initially bare Cu(100), after adsorbing 1.0 N per nm², 1.01 nm² cell by r²SCAN+rVV10 (remark: from a provisional projection) => mean ICOHP of the intact back bonds to Cu before the modification (surface Cu bonded to 1 N of the added atoms) -0.88 eV, mean ICOHP of the intact back bonds to Cu after the modification (surface Cu bonded to 1 N of the added atoms) -0.74 eV